Simulation summary

Ta2NbRu6Pt3 (C2/m) by r2SCAN => mean distance from Nb to its 12 nearest neighbours 2.754 Å, mean distance from Ta to its 12 nearest neighbours 2.753 Å